Task: estimate the r²SCAN result for CaMo2O4 (Fd-3m).
Answer: mean atomic spin moment of molybdenum including its induced spin density 2.74 μ_B

Q: What does r²SCAN give for monoclinic NaPdF4 (P2_1/c)?
A: The mean atomic spin moment of palladium including its induced spin density is 1 μ_B.

Task: estimate the r2SCAN+U result for trigonal Ra3EuNb2O9 (P-3m1).
Answer: mean atomic spin moment of europium including its induced spin density 6.99 μ_B

Q: What does r2SCAN+rVV10 give for C19H11Cl2MnN3 (P-1)?
A: The mean atomic spin moment of manganese including its induced spin density is 5 μ_B.